| Crystal | Space group | Functional | Remark | Result |
|---|---|---|---|---|
| C1 Hf2 In1 Zr1 | No. 123 | r2SCAN | without LO-TO splitting | highest phonon wavenumber at q = 0 (without LO–TO splitting) 566 cm-1 |
| ordered Mg0.5Cd0.25Zn0.25Se | No. 121 | r2SCAN | - | lowest optical-branch frequency at the BZ center (negative for an imaginary mode) 64.38 cm-1; isotropic average of the lattice thermal conductivity tensor at 300 K 7.563 W m⁻¹ K⁻¹; κL perpendicular to c at 300 K 8.047 W m⁻¹ K⁻¹; direction-averaged lattice contribution to the thermal conductivity at 300 K with every element isotopically pure 7.865 W m⁻¹ K⁻¹ |